Calculated properties

formula, space group, system, functional, remark, formation energy [eV per atom]
triclinic LiCuGeSe3, P1, 2 + 2 superlattice, LDA, doubtful: it includes the strain energy of another functional's geometry, -0.43
hexagonal SrZrAs2, P6_3/mmc, -, PBEsol, -, -1.16
monoclinic LaGaTeSe, Pm, 2 + 2 superlattice, r2SCAN, -, -1.39
orthorhombic CoPdB2, Pmc2_1, 1 + 1 superlattice, PBEsol, -, -0.18